Simulation summary

orthorhombic Co2 Nb1 Sc1 Si2 [#31] by r2SCAN (remark: the magnetic order is undecided) => net magnetization 0.3 Bohr magnetons per atom
rhombohedral Co1 Ni1 O2 [#166] by r2SCAN => volume 9 Å3/atom
monoclinic Bi4 C8 Cd1 Ga4 Hf12 Ta2 [#10] by r2SCAN+rVV10 (remark: with spin-orbit coupling) => energy above the lowest-energy combination of other phases 52 meV atom⁻¹
tetragonal ordered MgSe0.75S0.25 [#121] by r2SCAN+rVV10 => bulk modulus B_0 53 GPa
orthorhombic Hf2 N3 O2 Ta1 [#63] by HSE06 => computed minimum vertical gap between the valence and conduction bands 3.04 eV, computed band gap including spin-orbit coupling 3.05 eV, crystallographic density D_x 9.44 g/cm^3, energy above the lowest-energy combination of other phases 9 meV atom⁻¹
tetragonal Co5 Nb4 Sb5 [#82], face: (0 0 1) by PET-OMat, on slabs that it relaxed and DFT didn't => mean surface energy γ of the equilibrium morphology, with slab geometries optimised by an ML potential alone 1.56 J m-2, percentage of total facet area on the dominant form of the equilibrium habit, from slabs relaxed by a machine-learned force field (MLFF) alone 23 %, equilibrium morphology flatness (slabs optimized with a machine-learning force field alone) 1, elongation of the equilibrium crystal habit, based on surface slabs optimised with a machine-learned potential alone 1.02, Wulff shape sphericity from slabs relaxed only with a machine-learned potential 0.96, {001} facet fraction in the Wulff construction (MLIP-relaxed slabs, no DFT relaxation) 3 %
rhombohedral Ho1 In1 Te2 [#166] by r2SCAN+rVV10 => bulk modulus B_0 34 GPa
triclinic Cs4 Fe5 Ge7 O24 [#2] by r2SCAN+U => bulk modulus B_0 35 GPa
tetragonal Ga3 Mo2 [#127] by r2SCAN => crystallographic density D_x 8.82 g/cm^3, energy above the lowest-energy combination of other phases 297 meV atom⁻¹, cohesion energy 3.83 eV atom⁻¹, N(E_F) 0.71 per eV per atom
triclinic Ga1 O14 P4 V1 [#2] by HSE06 => computed band gap including spin-orbit coupling 2.53 eV
tetragonal Cu1 Li2 S4 V1 [#121], neutral vacancy on the copper sublattice (v_Cu) by r2SCAN => net moment change per monovacancy (ΔM_vac) 0.29 Bohr magnetons
YAu3 [Cmcm] by r2SCAN => crystallographic density D_x 13.64 g/cm^3, energy above the lowest-energy combination of other phases 50 meV atom⁻¹, cohesion energy 4.31 eV atom⁻¹, N(E_F) 0.39 per eV per atom